[DFT (r2SCAN)] Ba2 H5 Ir1 (#9): density = 5.96 g cm⁻³, E_compound − E_competing phases = 3 meV atom⁻¹, cohesive energy Ec = 3.53 eV per atom
[DD-r2SCANH] Be3Sc2S6 (P2/m): theoretical Eg = 2.7 eV
[rev-vdW-DF2] Ti2ZnH2 (I4/mmm): formation energy per atom = -0.4 eV per atom
[DFT (r2SCAN)] Al1 Li2 O4 Sc1 (#10): net magnetic moment μ = 0.0 Bohr magnetons per atom
[DFT (r2SCAN)] Cs2MgMn4Sb4 (Amm2): highest magnetic moment on any atom = 4.10 μ_B, magnetisation μ0M = 0.00 T, abs((N_↑ − N_↓)/(N_↑ + N_↓)) at EF = 0.0 %, ferromagnetic stabilization energy relative to the lowest competing magnetic order = -252 meV per magnetic atom
[r2SCAN+rVV10] Br6 Cs1 Li1 Zn2 (#1): formation energy per atom = -1.4 eV per atom
[r2SCAN+rVV10] Cs2BaSnTe4 (I-42m): formation energy per atom = -1.2 eV per atom
[DFT (r2SCAN)] Bi1 O6 Re2 (#15): formation energy per atom = -1.6 eV per atom